DFT results

Task: estimate the PBEsol result for randomly located palladium vacancy defects (V_Pd) in AlPd (P213, cubic) (Pd-site fraction 12%, overall site fraction 6.2/100).
Answer: root-mean-square displacement of atoms from their ideal lattice positions 0.05 angstrom and largest principal strain against the perfect crystal at equal volume (in any cell, uncertain by up to 2 points) 0.2 %

Q: What does PBEsol give for randomly located cobalt vacancy defects (V_Co) in cobalt monoaluminide (Pm-3m, cubic) (Co-site fraction 6%, overall site fraction 2.8/100)?
A: The root-mean-square displacement of atoms from their ideal lattice positions is 0.04 angstrom and the largest principal strain against the perfect crystal at equal volume (in any cell, uncertain by up to 2 points) is 0.2 %.